ReMo2WS8, nanosheet, -2.4% biaxial strain in its plane by GGA-PBE => mean NN distance 2.391 Å, thickness excluding van der Waals radii 3.255 Å, shortest center-to-vertex distance in the Mo coordination polyhedron 2.387 Å, d_max from Mo to its first coordination shell 2.444 Å
zabuyelite (Li2CO3) (C2/c), -2.25% biaxial strain in the (100) plane, other dimensions held by GGA-PBE => mean NN distance 1.487 Å, shortest center-to-vertex distance in the Li coordination polyhedron 1.875 Å, d_max from Li to its first coordination shell 2.003 Å
naquite (iron monosilicide), +1% biaxial strain in the (111) plane, other dimensions held by GGA-PBE => mean NN distance 2.288 Å, shortest center-to-vertex distance in the Si coordination polyhedron 2.277 Å, d_max from Si to its first coordination shell 2.789 Å
ordered VS0.75Se0.5Te0.75 (No. 156), on the lattice of Mo4S3Se2Te3 by PBE+D3(BJ) => mean NN distance 2.502 Å, average V-site bond length (6 nearest neighbors) 2.518 Å
MgZnSi2O6 (R3), on the lattice of CdZnSi2O6 by GGA-PBEsol => mean NN distance 1.849 Å, average Mg-site bond length (6 nearest neighbors) 2.191 Å
WSeTe, nanosheet, +3% biaxial strain in its plane by GGA-PBE => mean NN distance 2.643 Å, thickness excluding van der Waals radii 3.427 Å, shortest center-to-vertex distance in the W coordination polyhedron 2.589 Å, d_max from W to its first coordination shell 2.752 Å
In2W2BC (No. 38), on the lattice of W2Al2BC by GGA-PBEsol => mean NN distance 2.078 Å, average In-site bond length (first coordination sphere) 2.316 Å
ordered Sn1.5Ge1.5As4 (No. 146), -3% uniaxial strain along [0001], other dimensions held by GGA-PBE => mean NN distance 2.535 Å, shortest center-to-vertex distance in the Ge coordination polyhedron 2.479 Å, d_max from Ge to its first coordination shell 2.537 Å
vanadium diselenide, nanosheet, on the lattice of MoSe2 by GGA-PBE => mean NN distance 2.501 Å, thickness excluding van der Waals radii 3.210 Å, average V-site bond length (6 nearest neighbors) 2.501 Å
Sr3Mn2O8 (R-3m), on the lattice of Ba3Mn2O8 by r²SCAN => mean NN distance 1.904 Å, average Sr-site bond length (first coordination sphere) 2.833 Å
PbVCSn (No. 156), on the lattice of PbSiCSn by GGA-PBE => mean NN distance 2.246 Å
Zn2CdSe3 (No. 156), +1.5% uniaxial strain along [11-20], other dimensions held by r²SCAN => mean NN distance 2.492 Å, shortest center-to-vertex distance in the Cd coordination polyhedron 2.612 Å, d_max from Cd to its first coordination shell 2.653 Å